Simulation summary

ordered Mg0.4Zn0.6O in #12, nitrogen atom occupying an oxygen lattice site (site 1 of 3), 1-in-15 replacement | PBEsol | net spin moment of the cell 1 μB | largest spin moment on one atom 0.329 μB